Computed values

- indium zinc oxide (amorphous, 1 In per 5 Zn), Zn atom (bonded to 4 O; 3.52 Å from the defect) at an O vacancy holding two H (charge 0; as two H on metals; the missing O was bonded to 2 In and 2 Zn; nearest metals Zn at 2.1 Å, Zn at 2.1 Å, In at 2.2 Å, In at 2.8 Å and Zn at 3.2 Å): r2SCAN (remark: such values missed their lab check; a learned potential made the glass) quadrupole coupling C_Q of ⁶⁷Zn -13.5 MHz, field-gradient asymmetry η 0.31
- amorphous 1:2:1 indium-gallium-zinc oxide, Zn atom (bonded to 4 O at 1.90 to 2.03 Å), defect-free quenched configuration #8: LAK on r2SCAN geometries (remark: such values missed their lab check; a learned potential made the glass) quadrupole coupling C_Q of ⁶⁷Zn 29.9 MHz
- theta-Al<sub>2</sub>O<sub>3</sub> in C2/m, (Ga<sub>Al</sub> + Mg<sub>Al</sub>) complex, S = 1/2 center of charge 0 and roughly C1 symmetry, on one Al site coordinated by 4 O at 1.77 Å on average and another by 6 O at 1.93 Å on average: DD-PBE0 on HSE06 geometries (remark: HSE06, which gave the structure, may spread the hole too far) net spin on all the Al atoms -0.01 electrons, net spin on all the Ga atoms 0.00 electrons, net spin on all the Mg atoms 0.00 electrons, net spin on all the O atoms 1.02 electrons
- silicon vacancy defect on the (021) surface (Si termination) of C49-structured TiSi<sub>2</sub>, surface atoms displaced to the lowest-energy structure found in the as-cut cell: RPBE (remark: the same calculation in r2SCAN missed its lab check on pure metals' adatoms; its lowest form is 2 × Si vacancy plus Si adatom; may depend on the cell's size; uses lower magnetic states in which it wasn't relaxed) migration barrier (along [100]) 0.36 eV, activation energy of diffusion, formation plus migration (along [100], stoichiometric crystal at 300 °C) 0.74 eV, migration barrier counted from the lowest metastable state on its path (along [100]) 0.22 eV
- gallium zinc oxide (amorphous, 1 Ga per 1 Zn), O atom (bonded to 2 Ga and 1 Zn; 2.85 Å from the defect) at an O vacancy (charge +2; the missing O was bonded to 2 Ga and 1 Zn; nearest metals Ga at 1.7 Å, Ga at 2.0 Å, Zn at 2.3 Å, Ga at 2.6 Å and Ga at 2.7 Å): r2SCAN (remark: not checked against measurements; a learned potential made the glass; without the cell's charged background, about 0.2 eV higher per unit of positive charge; with the core hole its sign may differ) initial-state O 1s binding-energy shift (relative to its element's mean in the defect-free film) 0.73 eV, initial-state O 1s binding-energy shift (relative to the same atom without the defect) 0.31 eV
- amorphous HfO2 with 6.7 OH per nm², then modified (added HCl: 0.8 per nm²), recoil ejection of Cl from the surface, kick along the outward normal to the Cl atom, which has 1 Cl-Hf bond to the surface and lies 1.27 Å below the highest atom, 1.19 nm² cell at 0 K: r2SCAN (remark: a learned potential made the glass) length of its Cl-Hf bond to the surface (before the kick) 2.61 Å, Bader charge of the kicked Cl (before the kick) -0.75 e, mean Bader charge of the Hf bonded to it (before the kick) 2.62 e
- O vacancy–N complex near the amorphous Al<sub>2</sub>O<sub>3</sub>/bixbyite In<sub>2</sub>O<sub>3</sub>(001) interface, 5.2 Å from interface 1 on the amorphous Al<sub>2</sub>O<sub>3</sub> side: HISS (remark: one site in one model; shallow levels aren't counted; the passivant doesn't stay bonded at the defect; the defect moves or rebonds away from this site; includes a wider rearrangement of the stack; a more oxidized form may be more stable; its depth differs with its charge) stable charge with the Fermi level at the VBM of bixbyite In2O3 5 e
- tetragonal GeO<sub>2</sub>, As<sub>Ge</sub>, total magnetic moment 1 μB for q = 0 and 0 μB for q = -1: DD-r2SCAN (remark: one charge is never the lowest (negative U)) mass-weighted displacement ΔQ between the charge states (0/-1) 1.35 amu^½ Å, largest displacement of an atom between the charge states (0/-1) 0.12 Å
- tetragonal Ti<sub>2</sub>N (titanium nitride) in P4<sub>2</sub>/mnm, interstitial B (B<sub>i</sub>) diffusion, along [001], the fastest diffusion direction: RPBE + harmonic transition-state theory on rescaled r2SCAN geometries and vibrations (remark: not checked against measurements; one saddle of the network is mostly a move of host atoms, with an assumed prefactor) log10 of the diffusivity in m²/s (100 °C) -13.8, log10 of the diffusivity in m²/s (400 °C) -10.9, log10 of the diffusivity in m²/s (800 °C) -9.5, activation energy of diffusion (Arrhenius slope at 400 °C) 0.48 eV, log10 of the diffusion prefactor D0 in m²/s (400 °C) -7.2
- orthorhombic TiSi (titanium silicide) in Pnma, Rh diffusing by the vacancy mechanism, substituting for Ti, with an Ti vacancy partner, cell setting b < c < a: PBEsol on r2SCAN geometries (remark: not checked against measurements) solute-vacancy binding energy (positive if they attract) 0.46 eV
- reactant complex of the gas-phase protolysis TiCpCl3 + HCOOH → Ti(HCOO)Cl3 + CpH, 2S+1 = 1: r2SCAN-D4//ωB97X-D3(BJ) (remark: not checked against measurements) enthalpy at 298 K relative to the separated reactants -28.4 kJ/mol
- bare Ag(111), ordered monolayer of the carboxylic acid C12H25NO2 (R-COOH → RCOO* + ½ H2, R = 11-aminoundecyl), 3.97 molecules per nm², 2 per cell: r2SCAN+rVV10 on rev-vdW-DF2 geometries (remark: not checked against measurements) reaction energy per molecule (from the uncoated surface and the gas, negative if favourable) -1.49 eV, work function of the uncoated surface 4.53 eV
- first activated complex in the hydrolysis of the Si-N bond of silicon nitride cluster Si(NH<sub>2</sub>)<sub>2</sub>(OH)-NHSiH<sub>3</sub> by water in aqueous solution, 6 further explicit waters, in pure water, associative path; at this point: Si-O forms: B3LYP-D4/C-PCM Si-N distance (bond to the leaving group) 1.724 Å, magnitude of the imaginary frequency 140 cm-1, Si-O distance (forming bond) 2.364 Å, angle between the forming bond and the bond to the leaving group 84 degrees
- gaseous ScCl3(thf), name: trichloro(tetrahydrofuran)scandium: binary-encounter-Bethe (BEB) theory on Hartree-Fock orbitals with an ωB97M-V threshold (remark: not checked against measurements) total electron-impact ionization cross section at 12 eV 0.163 Å², total electron-impact ionization cross section at 15 eV 2.50 Å², total electron-impact ionization cross section at 20 eV 7.56 Å², total electron-impact ionization cross section at 30 eV 14.8 Å², total electron-impact ionization cross section at 50 eV 21.1 Å², total electron-impact ionization cross section at 70 eV 22.5 Å²
- tetragonal W<sub>2</sub>N (tungsten nitride) in I4<sub>1</sub>/amd, unsupported (101) film with a thickness of 1.13 nm, made, 18 atomic planes, top and bottom surfaces W-terminated, each truncated 0.94 Å outside the adjacent N/W plane, at 300 K with current in the [010] direction: PBEsol + non-self-consistent spin-orbit coupling on rescaled r2SCAN geometries (remark: not checked against measurements; functionals differ widely on its moments) ballistic conductance per width (Fermi level shifted by -0.2 eV) 6.00 G₀/nm, ballistic conductance per width (Fermi level shifted by -0.1 eV) 5.26 G₀/nm, ballistic conductance per width (Fermi level shifted by +0.1 eV) 5.90 G₀/nm, ballistic conductance per width (Fermi level shifted by +0.2 eV) 5.32 G₀/nm
- Ge (Fd-3m) with Zn on 1.56% of the Ge sites (6.8×10²⁰ cm⁻³), periodic array of neutral dopants, at the undoped r2SCAN lattice, no spin-orbit coupling, conduction band edge taken at L: TASK on r2SCAN geometries (remark: not checked against measurements) dopant scattering potential for holes (rms matrix element times cell volume, between states 0.55 Å⁻¹ apart and 0.38 eV from the band edge) 140 eV Å³
- monoclinic Ga<sub>2</sub>O<sub>3</sub>, (C<sub>O</sub> + S<sub>O</sub>) complex, charge +1, spin 1/2, on the O site with 3 Ga at a mean 1.91 Å and the O site with 3 Ga at a mean 1.91 Å, about C1 symmetry, nucleus: Ga with 5 O at 1.92 to 2.03 Å, 4.29 Å from the atom with the most spin: PBEsol on HSE06 geometries (remark: this charge is never the stable one; the isotropic part lacks core polarization) isotropic ⁶⁹Ga hyperfine coupling a 41.2 MHz, axial ⁶⁹Ga hyperfine coupling b (A∥ = a + 2b) 3.80 MHz
- MoC in P-6m2, Mn on C's site: PBEsol on r2SCAN geometries (remark: not checked against measurements) solution energy (against bulk Mn and diamond) 4.43 eV
- the reaction CH2CHCHCH* + O* → CH2CHCCH* + OH* on Rh(100): optB88-vdW//rev-vdW-DF2 (remark: not checked against measurements) reaction energy (each species adsorbed separately) -0.31 eV
- amorphous Al2O3 on amorphous In3GaZn2O8, O atom (bonded to 1 C at 1.30 Å and 1 In at 2.22 Å with an angle of 110°; bonded to the added C; 1.4 Å into the amorphous In3GaZn2O8 from the interface) at C on O's site with added H (charge +7; 0.6 Å into the amorphous In3GaZn2O8 from the interface) in a stack: HSE06 ΔSCF (remark: atoms' shifts narrowly missed their lab check; one small model of the interface; includes a wider rearrangement of the stack; an unsure alignment; atoms move off their sites) core-level O 1s binding-energy shift (relative to the same atom without the defect) 2.45 eV
- amorphous In-Zn oxide (In:Zn = 1:2), O atom (bonded to 2 In and 2 Zn; 3.26 Å from the defect) at an O vacancy (charge 0; the missing O was bonded to 2 In and 2 Zn; nearest metals Zn at 2.1 Å, Zn at 2.2 Å, In at 2.3 Å, In at 2.6 Å and Zn at 3.3 Å): r2SCAN (remark: such values missed their lab check; a learned potential made the glass) quadrupole coupling C_Q of ¹⁷O 1.05 MHz, field-gradient asymmetry η 0.18
- an extra Ti atom in amorphous Ta4N5, relaxed from the largest voids, mean over sites: RPBE on r2SCAN geometries (remark: the same calculation in r2SCAN missed its lab check; a learned potential made the glass; some hops end in hardly any well; an estimate, as the glass settled further at some sites; single hops understate the barrier to diffusion) solution energy at the easiest hop's saddle (against bulk Ti) 0.35 eV
- wurtzite AlN in P6<sub>3</sub>mc, (Ge<sub>Al</sub> + Hf<sub>Al</sub>) complex, most stable geometry for each charge state: DD-r2SCAN (remark: not checked against measurements) relaxation volume (charge 0) 14.4 Å³, slope of the formation energy with tensile biaxial strain in the (001) plane (charge 0) -248 meV/%, slope of the formation energy with tensile strain under uniaxial stress along [100] (charge 0, minimum over orientations) -102 meV/%, slope of the formation energy with tensile strain under uniaxial stress along [100] (charge 0, maximum over orientations) -81 meV/%
- Ga_Si near the interface of the Si<sub>3</sub>N<sub>4</sub>-capped polar faces of GaN, depth 5.6 Å in a-Si<sub>3</sub>N<sub>4</sub> from interface 1 with the Ga face (0001) of GaN, site with 4 N neighbours: HSE06 (remark: one site in one model; a metastable level; includes a wider rearrangement of the stack; involves a charge at which the stack's own anions bond to each other; its depth differs with its charge; this method missed its lab check) transition level above valence band of GaN (+1/0) 1.56 eV, transition level below conduction band of GaN (+1/0) 1.65 eV, transition level above valence band of amorphous Si3N4 (+1/0) 1.19 eV, transition level below conduction band of amorphous Si3N4 (+1/0) 3.25 eV